Computed values

monoclinic KAgHgBr5 in C2/c, No. 15 | r2SCAN+rVV10 | DOS at EF with SOC: 0.23 per eV per atom
tetragonal Y2ZrInN in P4/mmm, No. 123 | r2SCAN meta-GGA | Zr–N nearest-neighbor distance: 2.24 Å | Y–N nearest-neighbor distance: 2.42 Å | Y–In nearest-neighbor distance: 3.30 Å
hexagonal K6InTe4Cl in P63mc, No. 186 | r2SCAN+rVV10 | mean atoms-in-molecules (AIM) basin volume for K: 23.6 Å^3 | mean atoms-in-molecules (AIM) basin volume for In: 22.6 Å^3 | mean atoms-in-molecules (AIM) basin volume for Te: 59.4 Å^3 | mean atoms-in-molecules (AIM) basin volume for Cl: 35.9 Å^3
tetragonal LaRhGeN in P4/nmm, No. 129 | r2SCAN meta-GGA | interband contribution to ε2 at 0.5 eV: 2.5 | interband contribution to ε2 at 0.75 eV: 4.9 | interband contribution to ε2 at 1 eV: 8.6 | interband contribution to ε2 at 1.25 eV: 7.4 | interband contribution to ε2 at 1.5 eV: 7.5 | interband contribution to ε2 at 2 eV: 4.9
Sc8Fe2Pt in C2/m | r2SCAN meta-GGA | g(EF): 0.81 per eV per atom
triclinic BaFeCr2O8 in P-1, No. 2 | r2SCAN+U | electron mass 5° off the c-axis: 12 mₑ | CB effective mass me* at 9° from the a* direction: 15 mₑ | effective electron mass along a direction 9° from [010]: 25 mₑ
rhombohedral Ca3Ag2Zn7 in R-3m, No. 166 | r2SCAN meta-GGA | ΔHf: -0.27 eV per atom
orthorhombic Rh2PtGe in Cmcm, No. 63 | r2SCAN meta-GGA | V/N: 14.4 Å³ per atom
Y3Mg3IrPdCu in P-6 | r2SCAN meta-GGA | DOS at EF with SOC: 0.72 per eV per atom
triclinic MnV2TeO7 in P-1, No. 2 | r2SCAN+U | manganese 3d occupation number per atom: 5.1 | DOS-weighted average of E − E_VBM over occupied Mn 3d states: -2.88 eV | vanadium 3d occupation number per atom: 3.0 | DOS-weighted average of E − E_VBM over occupied V 3d states: -3.56 eV | tellurium 5s occupation number per atom: 1.4 | DOS-weighted average of E − E_VBM over occupied Te 5s states: -9.64 eV
CsK3Cu2P2 in Pm | r2SCAN+rVV10 | electron density-of-states effective mass: 0.47 mₑ | Nc at 300 K: 8e+18 cm⁻³ | energy separation to the next conduction band: 0.72 eV | hole effective mass: 4.3 mₑ | hole DOS effective mass: 5.3 mₑ | VB effective density of states at 300 K: 3.1e+20 cm⁻³
triclinic C14H13Cl2NO3 in P-1, No. 2 | r2SCAN+rVV10 shifted to the HSE06 gap | long-wavelength index of refraction: 1.76 | electronic contribution to the dielectric constant: 3.11 | refractive index at 589 nm: 1.82 | long-wavelength Δn: 0.327 | Δn(589 nm): 0.385 | reciprocal dispersive power: 16